Simulation summary

DFT (PBE) gives Ta2ZrN3 (P-6) a ΔHf of -1.33 eV atom⁻¹.
r2SCAN meta-GGA gives In₄Ga₂Sb₃As₃ (Cm, No. 8) (remark: doubtful: it includes the strain energy of another functional's geometry) a ΔHf of -0.29 eV atom⁻¹.
r2SCAN meta-GGA predicts that Hf₄NbN₅ (R3̄m, No. 166) has a ΔHf of -1.74 eV atom⁻¹.
r2SCAN meta-GGA gives Ni₃Cu₃Si₂ (Pmm2, No. 25) a ΔHf of -0.24 eV atom⁻¹.